Computed values

Task: estimate the HSE06 result for a (110) slab of CoY3Te (space group P2_1/m) (slab thickness = 6.9 Å) (remark: doubtful: it includes the strain energy of another functional's geometry).
Answer: surface energy 1.09 J/m2

Task: estimate the optPBE-vdW result for the (010) surface of IrIn3 (space group Cmcm) (9.6 Å film) (remark: doubtful: it includes the strain energy of another functional's geometry).
Answer: surface energy 0.77 J/m2

Q: What does PET-OMat-S (machine-learned potential) give for a (010) slab of Hg2Cd3S2Te3 (space group Cm) (slab thickness = 8.8 Å)?
A: The surface energy is 0.14 J/m2.

Q: What does PET-OMat-S (machine-learned potential) give for the (110) surface of Hf2Nb2CN3 (space group P2/m) (8.0 Å film)?
A: The surface energy is 1.64 J/m2.

Task: estimate the MACE-MPA-0 (machine-learned potential) result for a (11-20) slab of Al5Ni2Co2Ru (space group Cm) (slab thickness = 6.1 Å).
Answer: surface energy 1.81 J/m2

Task: estimate the PET-OMAD-S (machine-learned potential) result for the (110) surface of Sc4HfRu (space group P4/mmm) (4.5 Å film).
Answer: surface energy 1.22 J/m2

Q: What does HSE06 give for the (11-20) surface of HgZn2S3 (space group R3m) (5.8 Å film)?
A: The surface energy is 0.33 J/m2.

Task: estimate the HSE06 result for the (10-10) surface of Sn2NiF6 (space group P-3) (15.2 Å film).
Answer: surface energy -0.10 J/m2